Calculated properties

rupture of the Mo–O bond of MoO2(OH)-OMoO2OH (a molecular model of MoO3) on attack by acetic acid in water, 3 additional explicit water molecules, 1 M etchant, pathway in which the metal first binds the incoming group; ωB97M-V/SMD//B3LYP-D4 (remark: this method missed its lab check; includes the metal's uptake of water; the metal may hold too few waters; forms with a further bridge, which can be much lower, were left out); Gibbs energy of the third intermediate relative to the separated reactants (with the bond whole and a new group other than water on the metal, 25 °C): 10.9 kJ/mol; Gibbs energy of the product complex relative to the separated reactants (25 °C): 14.7 kJ/mol
the aqueous cleavage of the Si-N bond of Si(NHSiH3)(NH2)2-NHSiH3 (a cluster model of silicon nitride) by HF with H3PO4, 3 further explicit waters, etchant at 1 mol/L, its parts already together, associative path; ωB97M-V/SMD//B3LYP-D4 (remark: this method missed its lab check); Gibbs energy of the third intermediate relative to the separated reactants (adduct, 25 °C): -88.4 kJ/mol; Gibbs energy of the fourth transition state relative to the separated reactants (Si-N breaks, 25 °C): -68.3 kJ/mol; Gibbs energy of the product complex relative to the separated reactants (25 °C): -107.1 kJ/mol
Si nitride Si-N scission by HF (SiF3-N(SiH3)2 cluster, aqueous phase), microsolvated with 1 extra H2O, 1 mol·L⁻¹ etchant, associative (via adduct); ωB97M-V/SMD//B3LYP-D4 (remark: this method missed its lab check); Gibbs energy of the third intermediate relative to the separated reactants (adduct, 25 °C): -17.3 kJ/mol; Gibbs energy of the product complex relative to the separated reactants (25 °C): -33.2 kJ/mol